Computed values

crystal  space group  system  theory  remark  result
tetragonal GeO2  -  substitutional Tc on the Ge site (Tc_Ge), lowest formation energy configuration for each q  DD-r2SCAN  the supercell may bias an open shell's anisotropy; not checked against measurements  lowest principal value of the elastic dipole (positive if it expands the crystal) (charge +1, Fermi level at the valence band top) 5.7 eV; middle principal value of the elastic dipole (positive if it expands the crystal) (charge +1, Fermi level at the valence band top) 7.7 eV; highest principal value of the elastic dipole (positive if it expands the crystal) (charge +1, Fermi level at the valence band top) 13.2 eV
CHCC* → CCC* + H* over the clean Al-terminated D023-ZrAl3(110) surface  -  -  r2SCAN+rVV10//rev-vdW-DF2  the same calculation in rev-vdW-DF2 missed its lab check  activation barrier from the adsorbed reactant 1.13 eV
bare amorphous Al2O3  -  N atom (in C4H12NSi; bonded to 2 C and Si, and to Al of the surface) of reacted SiMe3(NMe2) (split into C4H12NSi (on Al and O) and CH3 (on Al)), coverage 0.90 per nm²  r2SCAN on r2SCAN+rVV10 geometries  one small patch, and a learned potential made the glass; other products may be lower  Bader charge of N (ground state) -1.55 e; Bader charge of N (with the core hole, counting its charge) -1.34 e; adsorbate's gain of Bader electrons with the core hole (which overstates the charge transfer) 0.12
(0001) face of beta-Si3N4 carrying 6.0 OH and 6.0 NH groups per square nanometer  -  etch step (*N)SiF3 + HF(g) + HF(g) → *NH + HF(g) + SiF4(g) (HF breaking the last Si-N back bond, with a second HF as the proton's relay; once the site has reacted with 2 HF), lateral cell size: 1.50 nm²  HSE06-D3(BJ)//r2SCAN+rVV10  r2SCAN+rVV10 missed its lab check on barriers; the adsorbed state has already changed a bond; the surface is metastable, as it has a lower form  activation barrier (from the adsorbed state) 1.66 eV
vacuum-separated HfO2 (110) slab containing 6 cation planes and constructed from the tetragonal structure (space group P42/nmc)  -  NH3 adsorbed on both surfaces at 2 per 26 Å² each, indexed to lattice parameters 3.6, 3.6 and 5.2 Å  r2SCAN on r2SCAN+rVV10 geometries  not checked against measurements; it may have no barrier to the lower form; sensitive to the arrangement of H; only metastable  magnitude of the difference between its faces' vacuum levels 0.02 eV
half-monolayer O on Mo(110), (2×1) structure with O in threefold-coordinated hollow sites  -  one impact of a neutral 50 eV Ar atom, incident along the normal, on a line that passes 0.97 Å from Mo 0.1 Å below the top and 1.70 Å from Mo at the top, slab at 0 K  PBEsol molecular dynamics  not checked against measurements; one trajectory, not a mean  kinetic energy of the reflected Ar 3.52 eV; share of its energy that the reflected Ar keeps 7.0 %
3C-SiC  F-43m  Ru on Si's site, net spin 1 μB at charge +1 and 0 μB at charge 0  DFT (r2SCAN)  such values missed their lab check  relaxation energy (charge +1, from the geometry of charge 0) 0.21 eV; Huang Rhys factor (charge +1, from the geometry of charge 0) 2.4; effective phonon energy (charge +1, along the +1/0 configuration coordinate) 72 meV; relaxation energy (charge 0, from the geometry of charge +1) 0.21 eV; Huang Rhys factor (charge 0, from the geometry of charge +1) 2.5; effective phonon energy (charge 0, along the +1/0 configuration coordinate) 74 meV
Mo(C6H6)2 adsorbate on the Si termination of hexagonal MoSi2(10-11)  -  -  optB88-vdW//rev-vdW-DF2  the same calculation in rev-vdW-DF2 missed its lab check on binding energies  harmonic free energy of adsorption at 10 Pa (200 °C) -0.05 eV; harmonic free energy of adsorption at 10 Pa (300 °C) 0.20 eV
NbAl3 intermetallic  #139  D0_22, uniaxial-stress compression along [100], lateral stresses relaxed to zero  DFT (r2SCAN)  -  stiffness of the softest long-wavelength acoustic wave (at 8% compressive strain) 66.8 GPa; stiffness of the softest long-wavelength acoustic wave (at 10% compressive strain) 52.7 GPa
tantalum silicide (TaSi2)  #180  Ca diffusion via vacancies, on the Si sublattice, in a pair with one Si vacancy  DFT (r2SCAN)  not checked against measurements  solute-vacancy binding energy (positive if they attract) 1.47 eV
gaseous WCl5(C2H4)  -  name: pentachloro(ethylene)tungsten  binary-encounter-Bethe (BEB) theory on G0W0 levels//ωB97X-D3(BJ)  not checked against measurements  total electron-impact ionization cross section at 70 eV 28.0 Å²; total electron-impact ionization cross section at 100 eV 26.8 Å²; total electron-impact ionization cross section at 200 eV 20.7 Å²; total electron-impact ionization cross section at 500 eV 11.9 Å²; total electron-impact ionization cross section at 1000 eV 7.14 Å²
bare Ru(0001)  -  band of the symmetric C-H stretch of CH3 bonded to three Ru (2 modes per cell) at the reacting site before the step AlMe2* → AlMe* + Me* (earlier: AlMe3 monomer dissociates at its bond to Me), 1.0 nm² cell  rev-vdW-DF2  one Me had left the Al atom beforehand, which the equation doesn't show; other bonds also changed, which the equation doesn't show  mean length of the stretching bonds 1.127 Å
AlN(10-10) with each topmost Al capped by one NH2 and each topmost N by one H  -  etch step *Al + *NH + HF(g) + NH3(g) → *Al-F + *NH-H + NH3(g) (HF splitting its H-F bond over Al and NH, with NH3 as the proton's relay), lateral cell size: 0.93 nm²  r2SCAN+rVV10  not checked against measurements; other bonds change too  reaction energy (from the separated reactants to the separated products) -0.79 eV; reaction energy (from the separated reactants to the adsorbed products, before desorption) -1.49 eV; desorption energy of the gaseous product 0.70 eV
phosphosilicate glass with one P to eight Si (modelled as Si32P4O74)  -  reaction P=O + H2 → P(H)-OH of one molecule with one P=O bond, at one 1.45 Å bond picked as typical, with the attacked P bonded to O at 1.45, O at 1.55, O at 1.58 and O at 1.58 Å, and the double bond's O to 1 P  transition-state theory on r2SCAN+rVV10  not checked against measurements; the glass is a bond-switching model; no tunnelling or back reaction  log10 of the prefactor in s⁻¹ (including the zero-point term, 25 °C) 10.9; log10 of the rate constant in s⁻¹ (once the molecule is beside the bond, 400 °C) -6.6; log10 of the rate per bond in s⁻¹ (in equilibrium with the gas at 1 bar, 400 °C) -10.2; log10 of the prefactor in s⁻¹ (including the zero-point term, 400 °C) 10.7; log10 of the rate constant in s⁻¹ (once the molecule is beside the bond, 900 °C) 0.6; log10 of the rate per bond in s⁻¹ (in equilibrium with the gas at 1 bar, 900 °C) -3.1
thermal ALD of RhAl on Al/Rh-terminated RhAl(110) from Rh(C2H4)2Cp, then AlH3(N(CH3)3)  -  doses: 10 Pa for 2 s then 100 Pa for 10 s, with 5 s purges  a mean-field microkinetic model on RPBE//rev-vdW-DF2 (worse than guessing on published processes)  this model missed its lab check; the model has no sink for the precursor's carbon, so any that stays limits growth; the cycles deposit an excess of the co-reactant's metal, with solid C favoured; the co-reactant alone keeps depositing its own metal  net Al growth per cycle (300 °C) 1.4e+06 atoms/nm²; net Rh growth per cycle (300 °C) 0.00 atoms/nm²
hydroxylated bixbyite Y2O3(111), with 3.1 bridging OH per nm²  -  gain peak (mostly the symmetric C-H stretch of CH3 bonded to Si; the higher in wavenumber of 2 such) in the infrared difference spectrum (after less before, reacting groups only, field normal to the surface, 20 cm-1 line width) of the step O-H* + SiMe3(NMe2) → O-SiMe3* + HNMe2, 1.9 nm² cell  r2SCAN+rVV10  not checked against measurements; the product may have lower forms  infrared intensity gained (per cell, as that of one line of the same height) 2.1 km/mol
formation of HF* and Al* from AlF* and H* on Rh(100)  -  -  harmonic transition-state theory on optB88-vdW//rev-vdW-DF2  the same calculation in rev-vdW-DF2 missed its lab check on barriers; no saddle was found on the path  log10 of the forward rate constant in s⁻¹ (200 °C, per site at unit coverages) -9.0; log10 of the forward rate constant in s⁻¹ (300 °C, per site at unit coverages) -4.8; log10 of the forward rate constant in s⁻¹ (400 °C, per site at unit coverages) -1.8
rutile SnO2  P42/mnm  Ni on Sn's site, charge -2, spin 1, about D2h symmetry, nucleus: O with 2 Sn at 1.99 to 2.01 Å and 1 Ni at 2.09 Å, 2.09 Å from the atom with the most spin, mean of 4 alike  r2SCAN on HSE06 geometries  -  quadrupole coupling eQVzz/h of ¹⁷O 5.99 MHz; net spin on the atom (in its Voronoi cell) 0.042 electrons
diamond cubic Si  -  Bi–Si defect pair (Bi_Si–Si_i), total magnetic moment 1 μB for q = +2 and 0 μB for q = +1, metastable configuration at q = +2  HISS  one charge is never the lowest (negative U); the pair isn't bound at some charges  mass-weighted displacement ΔQ between the charge states (+2/+1) 4.01 amu^½ Å; largest displacement of an atom between the charge states (+2/+1) 0.63 Å
GaN (wurtzite), Sr content 4.17% and Ge content 4.17% of cation sites  -  zero stress, single Ga44Sr2Ge2N48 SQS, monodomain state  r2SCAN+rVV10  this method missed its lab check  piezoelectric constant d33 2.9 pm/V; piezoelectric constant d31 -1.5 pm/V; piezoelectric constant d15 -3.8 pm/V; piezoelectric constant d33,f of a clamped film (along c) 2.10 pm/V
monoclinic Ga2O3  -  substitutional S on the O site (S_O), charge +3, spin 1/2, on the O site with 3 Ga at a mean 1.91 Å, about C1 symmetry, nucleus: Ga with 5 O at 1.89 to 2.03 Å and 1 S at 2.51 Å, 2.51 Å from the atom with the most spin  DD-PBE0 on HSE06 geometries  this charge is never the stable one; the isotropic part lacks core polarization  isotropic ⁶⁹Ga hyperfine coupling a -45.2 MHz; axial ⁶⁹Ga hyperfine coupling b (A∥ = a + 2b) 4.45 MHz
bare CoSi2(111), ending in a Si-Co-Si trilayer  -  ordered monolayer of the thiol C12H26S (R-SH → RS* + ½ H2, R = dodecyl), molecules packed at 3.28 per nm², 2 to a cell  rev-vdW-DF2  this kind of calculation missed its lab check  monolayer thickness (from the uncoated surface's top atom to the molecules', not counting H) 11.1 Å
amorphous In-Ga-Zn oxide (In:Ga:Zn = 3:1:1)  -  Zn atom (bonded to 6 O; 3.52 Å from the defect) at an O vacancy holding one H (charge +1; as H on metal; the missing O was bonded to 2 In and 2 Zn; nearest metals Zn at 1.7 Å, Zn at 1.8 Å, In at 2.5 Å, In at 2.7 Å and Zn at 3.6 Å)  DFT (r2SCAN)  such values missed their lab check; a learned potential made the glass  quadrupole coupling C_Q of ⁶⁷Zn 15.6 MHz; field-gradient asymmetry η 0.87
a single Ag adatom on monolayer 1T-PtS2  -  -  transition-state theory on HSE06//r2SCAN+rVV10 with r2SCAN+rVV10's prefactor  the same calculation in r2SCAN+rVV10 missed its lab check on barriers; the program warned about an electronic state; may depend on the cell and k-mesh  rate per path of hopping in the easiest direction (25 °C) 8.6e+08 s⁻¹; rate per path of hopping in the easiest direction (100 °C) 3.8e+09 s⁻¹; rate per path of hopping in the easiest direction (250 °C) 2.1e+10 s⁻¹; rate per path of hopping in the easiest direction (400 °C) 5.4e+10 s⁻¹
bare tetragonal W2N(001), of the β-Mo2N type  -  etch step *NH + HF(g) → F (on 1 W) + *NH-H (HF splitting its H-F bond; once the site has reacted with 1 HF), in-plane supercell area: 1.46 nm2  r2SCAN+rVV10  the saddle covers only a later part of the step; the surface is metastable, as it has a lower form  zero-point correction to the activation barrier (from the adsorbed state) 0.02 eV; zero-point correction to the transition-state energy (relative to the separated reactants) 0.03 eV
bare Si0.5Ge0.5(100) with buckled dimers (p(2×2))  -  etch step ClF3(g) → ClF (near the surface, with no covalent bond to it) + F (on 1 Ge) + F (on 1 Si) (ClF3 breaking its Cl-F bond), lateral cell size: 1.22 nm²  HSE06-D3(BJ)//r2SCAN+rVV10  not checked against measurements; a lower product lies off this path; one random arrangement of the alloy  reaction energy (from the separated reactants to the product) -6.78 eV
zirconium carbide (ZrC)  #225  solute Pd atoms, chemical potentials bounded by the elemental phases or spontaneous vacancy formation, competing compounds not considered  RPBE on r2SCAN geometries  the same calculation in r2SCAN missed its lab check  equilibrium activation energy of diffusion by C vacancies, from its most stable site (Zr-rich) 2.76 eV; equilibrium activation energy of diffusion by C vacancies, from its most stable site (C-rich) 3.64 eV
antiferrodistortive SrTiO3  -  Mg–vacancy defect pair (Mg_Ti–V_O), charge +1, spin 1/2, on the O site with 4 Sr and 2 Ti at a mean 2.49 Å, about C1 symmetry, nucleus: Sr with 12 O at 2.63 to 2.93 Å, 2.89 Å from the atom with the most spin  hybrid DFT (HSE06)  this charge is never the stable one; some of the distortion may be the host's own; the sign means little, as η is near 1  quadrupole coupling eQVzz/h of ⁸⁷Sr 21.6 MHz; field-gradient asymmetry η 0.92
palladium silicide (Pd2Si)  #189  Ti diffusion via vacancies, on the Pd sublattice, in a pair with one Pd vacancy  DFT (r2SCAN)  not checked against measurements  solute-vacancy binding energy (positive if they attract) 0.06 eV
a-In-Ga-O (cation ratio In:Ga = 2:1)  -  O atom (neighbours Ga at 1.93 Å (which has 6 O), Ga at 2.02 Å (5 O), In at 2.22 Å (6 O), In at 2.23 Å (6 O); 3.0 Å from the defect) at an O vacancy (charge +2; the missing O was bonded to 2 In and 1 Ga; nearest metals Ga at 2.0 Å, In at 2.2 Å, In at 2.6 Å, In at 3.0 Å and Ga at 3.4 Å)  r2SCAN with a full core hole  such values missed their lab check; a learned potential made the glass  shift of the onset of the O K-edge absorption (relative to the same atom without the defect) -0.29 eV; shift of the centroid of the O K-edge absorption (relative to the same atom without the defect) 0.24 eV
bare Nb(110)  -  etch step CH3F(g) → CH3 (on 3 Nb) + F (on 3 Nb) (CH3F breaking its C-F bond), 1.23 nm² cell  r2SCAN+rVV10  -  zero-point correction to the activation barrier (from the adsorbed state) -0.10 eV; zero-point correction to the transition-state energy (relative to the separated reactants) -0.07 eV; zero-point correction to the adsorption energy before reaction 0.03 eV; zero-point correction to the reaction energy (from the separated reactants to the product) -0.10 eV
bixbyite In2O3  #206  substitutional Co on the In site (Co_In), In sublattice position coordinated by 6 O atoms, mean separation 2.18 Å, total spin magnetization 4 μB (charge state 0), 3 μB (charge state -1)  HISS  such values missed their lab check  vertical emission energy if radiative (electron capture at charge 0) 0.35 eV; vertical photoionization energy (electron release from charge -1) 2.37 eV